DFT results

## HgZn₄S₂Se₃ [R3m], -0.8% equibiaxial strain in (101̄0)
hybrid DFT (HSE06) results
strain normal to the (10-10) plane: 0.714 %

## Rb₂KAg₃Sb₂ [R3̄m], -1% equibiaxial strain in (101̄0)
DFT (r2SCAN) results
strain normal to the (10-10) plane: 1.190 %

## Mg₂Sn₅S₅Se₂ [R3m], -0.8% equibiaxial strain in (101̄0)
DFT (r2SCAN) results
strain normal to the (10-10) plane: 0.754 %

## MgZnSSe [R3m], -2% equibiaxial strain in (101̄0)
DFT (PBEsol) results
strain normal to the (10-10) plane: 1.939 %

## D024 TiPt₃ [P6₃/mmc], +1% equibiaxial strain in (101̄0)
DFT (r2SCAN) results
strain normal to the (10-10) plane: -0.807 %

## HgZnO₂ [R3̄m], -1.6% equibiaxial strain in (101̄0)
hybrid DFT (HSE06) results
remark: doubtful: a label or description may not fit the structure that was computed
strain normal to the (10-10) plane: 1.028 %

## Sc₂TeS [R3m], -1% equibiaxial strain in (101̄0)
DFT (r2SCAN) results
strain normal to the (10-10) plane: 0.722 %

## ScIn3S6 [R-3], +0.5% biaxial strain in the (10-10) plane
DFT (r2SCAN) results
strain normal to the (10-10) plane: -0.478 %

## In3GaAsSb3 [R3m], -1.6% biaxial strain in the (10-10) plane
DFT (PBEsol) results
strain normal to the (10-10) plane: 1.314 %

## Ca2AuO2I [R-3m], +0.75% biaxial strain in the (10-10) plane
DFT (r2SCAN) results
strain normal to the (10-10) plane: -0.582 %

## Ti₂InN MAX phase, +0.8% equibiaxial strain in (101̄0)
DFT (r2SCAN) results
strain normal to the (10-10) plane: -0.496 %

## Mg₂Cd₃Se₃Te₂ [R3m], -1.5% equibiaxial strain in (101̄0)
DFT (r2SCAN) results
strain normal to the (10-10) plane: 1.559 %

## W7Co6 [R-3m], -2.4% biaxial strain in the (10-10) plane
DFT (r2SCAN) results
strain normal to the (10-10) plane: 2.139 %